Q: What does DFT (r2SCAN) give for MoPt$_{2}$Au$_{2}$ (P$\bar{3}$m1, no. 164)?
A: The density is 17.99 g/cm³, the mean distance to the nearest neighbour is 2.758 Å, the lattice constant a is 2.811 Å, the lattice constant c is 11.87 Å and the mean distance from the Pt site to its 12 nearest neighbours is 2.824 Å.

Task: estimate the DFT (r2SCAN) result for Zr$_{3}$TiCo$_{4}$Si$_{4}$ (I4mm, no. 107).
Answer: density 6.390 g/cm³, mean distance to the nearest neighbour 2.439 Å, lattice constant a 5.241 Å, lattice constant c 12.67 Å, mean distance from Zr to its 9 nearest neighbours 2.776 Å and mean distance from Ti to its 9 nearest neighbours 2.735 Å

Task: estimate the hybrid DFT (HSE06) result for BaSr2Sc4O9 (R-3m).
Answer: density 4.723 g/cm³, mean distance to the nearest neighbour 2.161 Å, lattice constant a 5.716 Å, lattice constant c 23.72 Å, mean distance from Ba to its 9 nearest neighbours 2.943 Å and mean distance from Sr to its 9 nearest neighbours 2.804 Å

Q: What does HSE06+D3 give for NbSe$_{2}$H (R3m, no. 160)?
A: The density is 6.308 g/cm³, the mean distance to the nearest neighbour is 2.287 Å and the mean distance from Nb to its 3 nearest neighbours is 1.956 Å.

Task: estimate the DFT (r2SCAN) result for HfPtNiSi$_{2}$ (I$\bar{4}$m2, no. 119).
Answer: density 11.10 g/cm³, mean distance to the nearest neighbour 2.431 Å, lattice constant a 3.815 Å, lattice constant c 10.04 Å and mean distance from the Pt site to its 4 nearest neighbours 2.353 Å

Q: What does DFT (r2SCAN) give for Nb$_{2}$MoRu$_{9}$ (P$\bar{3}$m1, no. 164)?
A: The density is 11.49 g/cm³, the mean distance to the nearest neighbour is 2.704 Å, the lattice constant a is 5.455 Å, the lattice constant c is 6.681 Å, the mean distance from Nb to its 12 nearest neighbours is 2.736 Å and the mean distance from Mo to its 12 nearest neighbours is 2.711 Å.

Q: What does hybrid DFT (HSE06) give for Tl2PtF6 (Fm-3m)?
A: The density is 7.002 g/cm³, the mean distance to the nearest neighbour is 2.203 Å, the lattice constant a is 8.798 Å and the mean distance from the Tl site to its 12 nearest neighbours is 3.121 Å.

Q: What does DFT (r2SCAN) give for Nb$_{2}$InC MAX phase?
A: The density is 8.196 g/cm³, the mean distance to the nearest neighbour is 2.402 Å, the lattice constant a is 3.182 Å, the lattice constant c is 14.45 Å and the mean distance from the In site to its 12 nearest neighbours is 3.111 Å.
Experiment gives Nb2InC (P63/mmc) a density of 8.3 g/cm³ (theoretical density from lattice parameters) and a = 3.17 Å (MAX phase).